First-principles data

formula  symmetry  system  theory  remark  result
C  -  F substituting for C in a sheet, 1 in 32  HSE06 hybrid DFT  -  theoretical largest energy gap near the Fermi level 0.445 eV; theoretical occupied-unoccupied gap 0.000 eV
ordered In0.5Ga0.25Al0.25N  P3m1, no. 156  (11-20) surface, t_film = 8.4 Å  DFT (PBE)  -  mean nearest-neighbour (NN) spacing 1.955 angstrom; z_max − z_min of the slab's atomic positions 7.153 angstrom; shortest interatomic distance 1.815 angstrom
Pt5PdSi3  C2  Ni substituting for Pd, 1 in 4  r2SCAN meta-GGA  doubtful: it includes the strain energy of another functional's geometry  substitutional energy 0.41 eV
ordered Ba0.5Sr0.5Mg  -  slab model of the (010) surface, around 8 Å in thickness, indices relative to the ordered structure's axes, outermost Ba exchanged for La  DFT (PBEsol)  -  theoretical band gap 0.00 eV